{"formula": "elementary step *EtCp + *O → *cyclo[C(CH2CH2)CHCHCHCH] + *OH over Ru(10-11)", "xc": "optB88-vdW//rev-vdW-DF2", "remark": "not checked against measurements", "reaction energy for separately adsorbed reactants and products [eV]": 0.32}